DFT results

PBEsol ΔSCF on r2SCAN+rVV10 geometries gives a surface Zr atom (bonded to 6 O, and to N of the adsorbate; 1.5 Å below the adsorbate-free surface's top heavy atom) beside the adsorbed product of the step O-Zr(C5H5)(NMe2)2* → O-ZrH(C5H5)(NMe2)* + MeN=CH2 (earlier: ZrCp(NMe2)3 binds at O-H and loses NMe2 as HNMe2) on hydroxylated m-ZrO₂(-111) slab with 4.5 bridge-bonded OH per nm² of surface (adsorption density 0.75 nm⁻²) (remark: its lab check passed, but had no case like this; its calibration, in a metal, may not carry over; the product may have lower forms; less sure for a transition metal in a compound) a Zr 3d5/2 binding energy (referenced to the vacuum level of the adsorbate-free surface, calibrated to one measured line) of 185.71 eV.